Calculated properties

[ωB97X-D3(BJ)] insertion AlF3(g) + SiH2(g) → Al(SiH2F)F2(g): Al Hirshfeld charge (product) = 0.63 e, Si Hirshfeld charge (product) = 0.29 e